r²SCAN+U predicts that GaFe$_{8}$Zn$_{3}$O$_{16}$ (Pm, no. 6) has an rms vibrational amplitude of Zn in the a direction at 298 K of 0.074 angstrom, an rms displacement of Zn along the b axis at 298 K of 0.073 angstrom, an rms vibrational amplitude of zinc in the c direction at 298 K of 0.074 angstrom, an rms vibrational amplitude of Fe in the a direction at 298 K of 0.071 angstrom, an rms displacement of Fe along the b axis at 298 K of 0.067 angstrom and an rms vibrational amplitude of iron in the c direction at 298 K of 0.069 angstrom.

DFT (r2SCAN) gives Sr$_{2}$O$_{2}$F$_{2}$ (C2/m, no. 12) an rms vibrational amplitude of F in the a direction at 298 K of 0.122 angstrom, an rms displacement of F along the b axis at 298 K of 0.099 angstrom and an rms vibrational amplitude of fluorine in the c direction at 298 K of 0.099 angstrom.

DFT (r2SCAN) gives Ca(HSeO$_{3}$)$_{2}$·H$_{2}$O (P-1, no. 2) an rms vibrational amplitude of Ca in the a direction at 298 K of 0.098 angstrom, an rms displacement of Ca along the b axis at 298 K of 0.091 angstrom, an rms vibrational amplitude of calcium in the c direction at 298 K of 0.103 angstrom, an rms vibrational amplitude of H in the a direction at 298 K of 0.185 angstrom, an rms displacement of H along the b axis at 298 K of 0.174 angstrom and an rms vibrational amplitude of hydrogen in the c direction at 298 K of 0.178 angstrom.

DFT (r2SCAN) gives PdZnAgF$_{6}$ (C2/c, no. 15) an rms vibrational amplitude of Pd in the a direction at 298 K of 0.101 angstrom, an rms displacement of Pd along the b axis at 298 K of 0.098 angstrom, an rms vibrational amplitude of palladium in the c direction at 298 K of 0.123 angstrom, an rms vibrational amplitude of F in the a direction at 298 K of 0.140 angstrom, an rms displacement of F along the b axis at 298 K of 0.136 angstrom and an rms vibrational amplitude of fluorine in the c direction at 298 K of 0.154 angstrom.

DFT (r2SCAN) gives MnPF (P-1, no. 2) an rms vibrational amplitude of Mn in the a direction at 298 K of 0.097 angstrom, an rms displacement of Mn along the b axis at 298 K of 0.117 angstrom, an rms vibrational amplitude of manganese in the c direction at 298 K of 0.112 angstrom, an rms vibrational amplitude of P in the a direction at 298 K of 0.100 angstrom, an rms displacement of P along the b axis at 298 K of 0.100 angstrom and an rms vibrational amplitude of phosphorus in the c direction at 298 K of 0.115 angstrom.

DFT (r2SCAN) predicts that TiMn$_{2}$S$_{4}$ (C2/m, no. 12) has an rms vibrational amplitude of S in the a direction at 298 K of 0.092 angstrom, an rms displacement of S along the b axis at 298 K of 0.092 angstrom and an rms vibrational amplitude of sulfur in the c direction at 298 K of 0.087 angstrom.

DFT (r2SCAN) predicts that MgNa$_{4}$Si$_{2}$Se$_{6}$ (C2, no. 5) has an rms vibrational amplitude of Si in the a direction at 298 K of 0.092 angstrom, an rms displacement of Si along the b axis at 298 K of 0.099 angstrom, an rms vibrational amplitude of silicon in the c direction at 298 K of 0.101 angstrom, an rms vibrational amplitude of Se in the a direction at 298 K of 0.114 angstrom, an rms displacement of Se along the b axis at 298 K of 0.110 angstrom and an rms vibrational amplitude of selenium in the c direction at 298 K of 0.110 angstrom.

r²SCAN+U predicts that Sn$_{2}$Cr$_{7}$Ga$_{2}$Zn$_{2}$Ba$_{2}$O$_{22}$ (P-3m1, no. 164) has an rms vibrational amplitude of chromium in the c direction at 298 K of 0.060 angstrom, an rms thermal displacement of Cr atoms normal to the c axis at 298 K of 0.054 angstrom, an rms vibrational amplitude of tin in the c direction at 298 K of 0.058 angstrom, an rms thermal displacement of Sn atoms normal to the c axis at 298 K of 0.054 angstrom, an rms vibrational amplitude of oxygen in the c direction at 298 K of 0.075 angstrom and an rms thermal displacement of O atoms normal to the c axis at 298 K of 0.073 angstrom.

DFT (r2SCAN) gives orthorhombic perovskite calcium zirconium sulfide an rms vibrational amplitude of S in the a direction at 298 K of 0.094 angstrom, an rms displacement of S along the b axis at 298 K of 0.102 angstrom and an rms vibrational amplitude of sulfur in the c direction at 298 K of 0.100 angstrom.

DFT (r2SCAN) predicts that Zn$_{3}$TeS$_{2}$ (Cc, no. 9) has an rms vibrational amplitude of Zn in the a direction at 298 K of 0.108 angstrom, an rms displacement of Zn along the b axis at 298 K of 0.108 angstrom, an rms vibrational amplitude of zinc in the c direction at 298 K of 0.110 angstrom, an rms vibrational amplitude of Te in the a direction at 298 K of 0.093 angstrom, an rms displacement of Te along the b axis at 298 K of 0.093 angstrom and an rms vibrational amplitude of tellurium in the c direction at 298 K of 0.097 angstrom.

DFT (r2SCAN) gives calcium thioaluminate (CaAl$_{2}$S$_{4}$) (Pnma, no. 62) an rms vibrational amplitude of S in the a direction at 298 K of 0.097 angstrom, an rms displacement of S along the b axis at 298 K of 0.092 angstrom and an rms vibrational amplitude of sulfur in the c direction at 298 K of 0.089 angstrom.

DFT (r2SCAN) predicts that RbZn4As2P (P4/mmm) has an rms vibrational amplitude of rubidium in the c direction at 298 K of 0.156 angstrom, an rms thermal displacement of Rb atoms normal to the c axis at 298 K of 0.152 angstrom, an rms vibrational amplitude of zinc in the c direction at 298 K of 0.141 angstrom, an rms thermal displacement of Zn atoms normal to the c axis at 298 K of 0.124 angstrom, an rms vibrational amplitude of arsenic in the c direction at 298 K of 0.109 angstrom and an rms thermal displacement of As atoms normal to the c axis at 298 K of 0.110 angstrom.

DFT (r2SCAN) predicts that Ag2Sc2ZrS6 (P-31m) has an rms vibrational amplitude of sulfur in the c direction at 298 K of 0.098 angstrom and an rms thermal displacement of S atoms normal to the c axis at 298 K of 0.091 angstrom.

r²SCAN+rVV10 predicts that SnAl$_{2}$Te (I-42d, no. 122) has an rms vibrational amplitude of aluminum in the c direction at 298 K of 0.118 angstrom, an rms thermal displacement of Al atoms normal to the c axis at 298 K of 0.118 angstrom, an rms vibrational amplitude of tin in the c direction at 298 K of 0.112 angstrom, an rms thermal displacement of Sn atoms normal to the c axis at 298 K of 0.112 angstrom, an rms vibrational amplitude of tellurium in the c direction at 298 K of 0.105 angstrom and an rms thermal displacement of Te atoms normal to the c axis at 298 K of 0.106 angstrom.

r²SCAN+U predicts that MnBiCa$_{2}$O$_{6}$ (Cmc2$_{1}$, no. 36) has an rms vibrational amplitude of Mn in the a direction at 298 K of 0.089 angstrom, an rms displacement of Mn along the b axis at 298 K of 0.083 angstrom, an rms vibrational amplitude of manganese in the c direction at 298 K of 0.072 angstrom, an rms vibrational amplitude of O in the a direction at 298 K of 0.105 angstrom, an rms displacement of O along the b axis at 298 K of 0.110 angstrom and an rms vibrational amplitude of oxygen in the c direction at 298 K of 0.096 angstrom.

DFT (r2SCAN) predicts that RhGaMgO$_{4}$ (P4$_{1}$22, no. 91) has an rms vibrational amplitude of oxygen in the c direction at 298 K of 0.068 angstrom and an rms thermal displacement of O atoms normal to the c axis at 298 K of 0.068 angstrom.

r²SCAN+rVV10 predicts that Mn3PSe8 (R-3m) has an rms vibrational amplitude of manganese in the c direction at 298 K of 0.122 angstrom, an rms thermal displacement of Mn atoms normal to the c axis at 298 K of 0.080 angstrom, an rms vibrational amplitude of phosphorus in the c direction at 298 K of 0.122 angstrom, an rms thermal displacement of P atoms normal to the c axis at 298 K of 0.084 angstrom, an rms vibrational amplitude of selenium in the c direction at 298 K of 0.117 angstrom and an rms thermal displacement of Se atoms normal to the c axis at 298 K of 0.092 angstrom.

DFT (r2SCAN) predicts that holmium(III) hydroxide (Ho(OH)$_{3}$) (P6$_{3}$/m, no. 176) has an rms vibrational amplitude of holmium in the c direction at 298 K of 0.064 angstrom, an rms thermal displacement of Ho atoms normal to the c axis at 298 K of 0.080 angstrom, an rms vibrational amplitude of oxygen in the c direction at 298 K of 0.096 angstrom, an rms thermal displacement of O atoms normal to the c axis at 298 K of 0.092 angstrom, an rms vibrational amplitude of hydrogen in the c direction at 298 K of 0.234 angstrom and an rms thermal displacement of H atoms normal to the c axis at 298 K of 0.154 angstrom.

r²SCAN+rVV10 gives hexagonal Sb$_{2}$Te (P-3m1, no. 164) an rms vibrational amplitude of antimony in the c direction at 298 K of 0.138 angstrom, an rms thermal displacement of Sb atoms normal to the c axis at 298 K of 0.106 angstrom, an rms vibrational amplitude of tellurium in the c direction at 298 K of 0.117 angstrom and an rms thermal displacement of Te atoms normal to the c axis at 298 K of 0.099 angstrom.

DFT (r2SCAN) predicts that Ru$_{2}$MgSr$_{6}$O$_{12}$ (C2/m, no. 12) has an rms vibrational amplitude of Ru in the a direction at 298 K of 0.052 angstrom, an rms displacement of Ru along the b axis at 298 K of 0.052 angstrom, an rms vibrational amplitude of ruthenium in the c direction at 298 K of 0.059 angstrom, an rms vibrational amplitude of O in the a direction at 298 K of 0.092 angstrom, an rms displacement of O along the b axis at 298 K of 0.094 angstrom and an rms vibrational amplitude of oxygen in the c direction at 298 K of 0.087 angstrom.

DFT (r2SCAN) predicts that alpha′-alane has an rms vibrational amplitude of Al in the a direction at 298 K of 0.084 angstrom, an rms displacement of Al along the b axis at 298 K of 0.085 angstrom, an rms vibrational amplitude of aluminum in the c direction at 298 K of 0.082 angstrom, an rms vibrational amplitude of H in the a direction at 298 K of 0.154 angstrom, an rms displacement of H along the b axis at 298 K of 0.154 angstrom and an rms vibrational amplitude of hydrogen in the c direction at 298 K of 0.154 angstrom.

DFT (r2SCAN) predicts that MoZnCa$_{2}$O$_{6}$ (R3, no. 146) has an rms vibrational amplitude of calcium in the c direction at 298 K of 0.106 angstrom, an rms thermal displacement of Ca atoms normal to the c axis at 298 K of 0.089 angstrom, an rms vibrational amplitude of zinc in the c direction at 298 K of 0.087 angstrom, an rms thermal displacement of Zn atoms normal to the c axis at 298 K of 0.079 angstrom, an rms vibrational amplitude of molybdenum in the c direction at 298 K of 0.070 angstrom and an rms thermal displacement of Mo atoms normal to the c axis at 298 K of 0.066 angstrom.

DFT (r2SCAN) gives BaSF (C2/m, no. 12) an rms vibrational amplitude of F in the a direction at 298 K of 0.114 angstrom, an rms displacement of F along the b axis at 298 K of 0.115 angstrom and an rms vibrational amplitude of fluorine in the c direction at 298 K of 0.121 angstrom.

r²SCAN+rVV10 gives PbC4NH5S2 (P-1) an rms vibrational amplitude of S in the a direction at 298 K of 0.151 angstrom, an rms displacement of S along the b axis at 298 K of 0.140 angstrom and an rms vibrational amplitude of sulfur in the c direction at 298 K of 0.129 angstrom.